Simulation summary

[RPBE] diffusion of the pair of substitutional Ti and a vacancy on Si sites along the coincidence interface of tetragonal MoSi2(110) with Ti-terminated TiN(111), matched at 4:9 surface cells, rotated by 0.1°, TiN strained by 0.9% and 0.6% (remark: the same calculation in r2SCAN missed its lab check; an idealized interface): segregation energy from the same defect in bulk MoSi2 (negative if bound) = -0.77 eV
[DFT (PBEsol)] diffusion of the interstitial F along the (114)[1-10] symmetric tilt grain boundary in C11b MoSi2 (remark: not checked against measurements; some host atoms leave their sites in the lowest form): segregation energy from the same defect in bulk MoSi2 (negative if bound) = -3.26 eV